a-InGaZnO4 model prepared by cooling at 3 K/ps, In atom (neighbours O at 2.05, 2.08, 2.09, 2.26 and 2.45 Å; nearest metal Zn at 2.92 Å; 6.3 Å from the defect) at an O vacancy holding one H (charge 0; as H on metal; the missing O was bonded to 2 In and 1 Ga; nearest metals Ga at 1.7 Å, In at 2.0 Å, In at 2.4 Å, Ga at 3.3 Å and Zn at 3.4 Å)
functional: DFT-r2SCAN
remark: not checked against measurements; a learned potential made the glass; it may ionize in a larger cell; this method's Ga and In couplings were 30 to 70% too small in two measured radicals; the isotropic part lacks core polarization; this form is never the stable one in HSE06
isotropic hyperfine interaction with the indium-115 nucleus: 298 MHz
¹¹⁵In A-tensor principal value (smallest by absolute value): 293 MHz
principal ¹¹⁵In hyperfine coupling constant of intermediate magnitude: 294 MHz
¹¹⁵In HFCC (largest-magnitude principal component): 307 MHz